| compound | space group | system | method | remark | result | lab value |
|---|---|---|---|---|---|---|
| InNi4Y | F-43m | substitutional cobalt on the nickel site, 1 in 16 | HSE06 | doubtful | net spin moment of the cell 10.15 μB | - |
| Al4NiCo3 | P4/mmm | neutral oxygen interstitial defect, 32-atom cell, from the pure elements | r2SCAN+rVV10 | - | formation energy -0.04 eV | - |
| BaMgCu2 | P63/mmc | Ag substituting for Cu, 1 in 16 | HSE06 | - | density of states within about 0.4 eV of the Fermi level 0.446 states/eV per atom | - |
| V2TiBaO8(10-10) surface | P-3m1 | 9.5 Å film | LDA+U | doubtful: it includes the strain energy of another functional's geometry | surface energy 1.20 J/m2 | - |
| Pt2YCa | P4/mmm | neutral platinum on the calcium site, 32-atom cell, from the pure elements | r2SCAN | - | formation energy 1.79 eV | - |
| zinc-blende GaSb | F-43m | Mn substituting for Ga, 1 in 16 | DD-r2SCANH | doubtful | net spin moment of the cell 4 μB | - |
| 1T-PtSe2 | P-3m1 | substitutional hafnium on the platinum site, 1 in 9 | rVV10 | doubtful: it relaxed to a cell whose proportions differ from the given one's by over 8% | density of states within about 0.4 eV of the Fermi level 0.261 states/eV per atom | - |
| IrTi3 | Immm | - | PBEsol | - | transverse speed of sound in a polycrystal 2.990 km/s; elastic Debye temperature 401.4 K | IrTi3 (A15, Pm-3n): Debye temperature 238 K |
| Al3Co2Mn(110) surface | P4/mmm | 4.0 Å film | HSE12s | - | magnetic moment 1.24 μB/atom | - |
| ordered Hg0.5Zn0.5S(010) surface | Cm | 9.8 Å film | GAM | - | electron affinity 4.32 eV | - |
| Rh5Fe4Mg(110) surface | P4/mmm | 8.4 Å film | HSE03 | - | density of states within about 0.2 eV of the Fermi level 0.333 states/eV per atom; spin polarisation near the Fermi level -46.24 %; largest spin moment on one atom 3.646 μB | - |
| Sn2Ge6SeTe7 | P1 | substitutional bismuth on the tellurium site (site 3 of 7), 1 in 14 | HSE06 | - | calculated widest gap near the Fermi level 0.404 eV; calculated gap between filled and empty levels 0.000 eV | - |
| NiWSi | Pnma | - | r2SCAN+rVV10 | - | density of states within about 0.4 eV of the Fermi level 0.469 states/eV per atom | - |
| CoFe3Nb2 | R-3m | - | HSE06 | - | density of states within about 0.4 eV of the Fermi level 0.590 states/eV per atom; spin polarisation near the Fermi level 58.16 %; largest spin moment on one atom 3.111 μB | - |
| PtSnS2Se2 | - | sheet | HISS+SOC | doubtful | ionization potential 6.31 eV | - |
| geikielite (TiMgO3) | - | substitutional iridium on the titanium site, 1 in 8 | LDA+U | - | calculated widest gap near the Fermi level 2.031 eV; calculated gap between filled and empty levels 0.000 eV | undoped TiMgO3 (R-3): band gap 3.7 eV (298 K) |